Calculated properties

- amorphous InGaZnO4 (a-InGaZnO4), O atom (bonded to 4 In at 2.14 to 2.40 Å), defect-free quenched configuration #8: r2SCAN with semicore states (remark: such values missed their lab check; a learned potential made the glass) electric quadrupole coupling constant C_Q of the O-17 nucleus -1.82 MHz